Computed values

HSE06 ΔSCF on r2SCAN+rVV10 geometries predicts that an I atom (bonded to Hf of the surface; accepting an H bond from O) of reacted SiI4 (split into I3Si (on O) and I (on Hf)) on a-HfO2 with OH coverage of 6.7 nm⁻² (0.84 nm⁻² coverage) (remark: not checked against measurements; one small patch, and a learned potential made the glass; other products may be lower) has an I 3d5/2 BE shift (reference: I attached to Si in SiI4 vapor) of -3.65 eV.

r2SCAN+rVV10 predicts that a free-standing (110) film of 6 cation layers cut from tetragonal (P42/nmc) ZrO2 (indexed on a 3.6 × 3.6 × 5.2 Å cell, with 1 HF taken up on each face per 26 Å² cell) (remark: not checked against measurements; the bare film is only metastable; it may have no barrier to the lower form; sensitive to the arrangement of H; only metastable) has an ionisation potential shift relative to the clean slab (measured from the bulk valence band maximum, averaged over the two faces) of -0.04 eV.